Computed values

Crystal & Symmetry & System & Theory & Remark & Result & expt. \\
\hline
HT-TiPtGe & Pnma & (010) surface, 7.7 Å film & DFT-HSE06 & - & workfunction 4.62 eV & - \\
LuAu₃ intermetallic & #59 & (100) face, 7.4 Å film & BEEF-vdW & - & workfunction 4.36 eV & - \\
LiZrRhSn intermetallic & #216 & Co_Rh, 1 in 8 & DFT-r2SCAN & - & substitution energy 1.51 eV & - \\
VCo₂Si₃ (vanadium cobalt silicide) & #160 & (112̄0) face, 3.7 Å film & DFT-PBEsol & - & workfunction 4.70 eV & - \\
Zr₃C (zirconium carbide) & #166 & (112̄0) face, 8.1 Å film & DFT-r2SCAN & - & surface energy per unit area 2.11 J/m2 & - \\
pyrite-type FeTe₂ & - & - & DFT-r2SCAN & - & lattice parameter a 6.276 angstrom; calculated density 8.357 g/cm3; average nearest-neighbor distance 2.594 angstrom; minimum nearest-neighbour distance 2.594 angstrom & a = 6.293 Å (pyrite); FeTe2 (Pnnm): density = 8.094 g/cm³ (300 K) \\
FeCoPdNi intermetallic & #99 & (110) face, 5.4 Å film & DFT-r2SCAN & - & net spin moment 1.54 μ_B/atom & - \\
Zr₄NiGa intermetallic & #124 & (101) face, 8.2 Å film & DFT-HSE06 & doubtful: it includes the strain energy of another functional's geometry & surface energy per unit area 1.74 J/m2 & - \\
Sc₄Ni₂ZnGa intermetallic & #166 & Li_Ni, 1 in 8 & DFT-r2SCAN & - & lattice parameter a 4.590 angstrom; lattice constant c 22.82 angstrom; average distance from the dopant site to its 8 nearest neighbors 2.916 angstrom; volume change per atom 1.545 % & - \\
Co₂Pt₂Ni₃ intermetallic & #160 & - & SevenNet-l3i5 (machine-learned potential) & - & C44 66.40 GPa; polycrystalline Poisson's ratio ν (Hill average) 0.341; vL (polycrystal) 4.849 km s⁻¹; polycrystalline transverse sound velocity 2.380 km s⁻¹; Debye temperature derived from elastic moduli 341.1 K & - \\
YRh₂Sn intermetallic & #194 & (101̄0) face, 11.5 Å film & DFT-PBEsol & - & DOS near EF (about ±0.2 eV) 0.714 states/eV per atom & - \\
tetragonal IrV & - & Cd_Ir, 1 in 16 & DFT-HSE06 & - & DOS near EF (about ±0.4 eV) 0.549 states/eV per atom & - \\